α-Ge, Bi at a substitutional site next to S at a substitutional site, at the measured lattice, charge -1, Cs symmetry, atom: the defect's S, with 2 Ge as neighbours
functional: r²SCAN
Ge–S–Ge valence angle: 135 deg